Compound, Space group, Method, Remark, Result
HfCrNSe2, "R-3m, rhombohedral", r2SCAN+rVV10, the magnetic order is undecided, largest local moment 2.91 μ_B; saturation magnetization 0.40 T; energy of the lowest non-ferromagnetic order relative to the ferromagnetic state 0.0 meV per magnetic atom
IrNiMnScY, "Pbcm, orthorhombic", DFT-r2SCAN, -, largest local moment 3.66 μ_B; saturation magnetization 0.00 T; modulus of the electron spin polarization P(E_F) 0.00 %; energy of the lowest non-ferromagnetic order relative to the ferromagnetic state -28 meV per magnetic atom
Pd6Fe, "C2/m, monoclinic", DFT-r2SCAN, -, largest local moment 3.59 μ_B; saturation magnetization 0.62 T; modulus of the electron spin polarization P(E_F) 61 %
YMn2Cm2O4NCl2, "P-4m2, tetragonal", DFT-r2SCAN, -, largest local moment 6.18 μ_B; saturation magnetization 0.00 T; energy of the lowest non-ferromagnetic order relative to the ferromagnetic state -180 meV per magnetic atom
Fe7CoMg2SrKO16, "P1, triclinic", DFT-HSE06, -, largest local moment 3.68 μ_B; saturation magnetization 0.00 T; energy of the lowest non-ferromagnetic order relative to the ferromagnetic state -369 meV per magnetic atom
Cr3TbTe3, "P-3m1, trigonal", DFT-r2SCAN, 4f moments left out; the magnetic order is undecided, largest local moment 3.80 μ_B; saturation magnetization 0.29 T; modulus of the electron spin polarization P(E_F) 3 %; energy of the lowest non-ferromagnetic order relative to the ferromagnetic state -300 meV per magnetic atom
Fe3MoLu2, "R-3m, rhombohedral", DFT-r2SCAN, -, largest local moment 2.48 μ_B; saturation magnetization 0.00 T; modulus of the electron spin polarization P(E_F) 0.00 %; energy of the lowest non-ferromagnetic order relative to the ferromagnetic state -125 meV per magnetic atom
BeCoW, "Imma, orthorhombic", DFT-r2SCAN, -, largest local moment 1.56 μ_B; saturation magnetization 0.59 T; modulus of the electron spin polarization P(E_F) 37 %; energy of the lowest non-ferromagnetic order relative to the ferromagnetic state 48 meV per magnetic atom
ZrSc4N2, "Immm, orthorhombic", DFT-r2SCAN, -, largest local moment 0.83 μ_B; saturation magnetization 0.00 T; modulus of the electron spin polarization P(E_F) 0.00 %; energy of the lowest non-ferromagnetic order relative to the ferromagnetic state -11 meV per magnetic atom
RuCr2BaO6, "C2/m, monoclinic", r2SCAN+U, the magnetic order is undecided, largest local moment 2.40 μ_B; saturation magnetization 0.33 T; energy of the lowest non-ferromagnetic order relative to the ferromagnetic state -40 meV per magnetic atom
Ba2MnF7, C2/c, r2SCAN+U, -, largest local moment 3.27 μ_B; saturation magnetization 0.00 T; energy of the lowest non-ferromagnetic order relative to the ferromagnetic state -19 meV per magnetic atom
CrNb5C5, "Cm, monoclinic", DFT-r2SCAN, -, largest local moment 2.07 μ_B; saturation magnetization 0.00 T; modulus of the electron spin polarization P(E_F) 0.00 %; energy of the lowest non-ferromagnetic order relative to the ferromagnetic state -9 meV per magnetic atom
FeCo2B, Pnma, revTPSS, -, largest local moment 2.38 μ_B; saturation magnetization 1.52 T; modulus of the electron spin polarization P(E_F) 70 %; energy of the lowest non-ferromagnetic order relative to the ferromagnetic state 114 meV per magnetic atom
Ga4Fe, "I-43d, cubic", DFT-r2SCAN, -, largest local moment 1.88 μ_B; saturation magnetization 0.26 T; modulus of the electron spin polarization P(E_F) 76 %; energy of the lowest non-ferromagnetic order relative to the ferromagnetic state 83 meV per magnetic atom
Sr2NbMoO6, P4/mbm, DFT-r2SCAN, -, largest local moment 1.03 μ_B; saturation magnetization 0.00 T; modulus of the electron spin polarization P(E_F) 0.00 %; energy of the lowest non-ferromagnetic order relative to the ferromagnetic state -270 meV per magnetic atom
Ni2Ga2O5, Pmma, r2SCAN+U, -, largest local moment 1.68 μ_B; saturation magnetization 0.00 T; energy of the lowest non-ferromagnetic order relative to the ferromagnetic state -84 meV per magnetic atom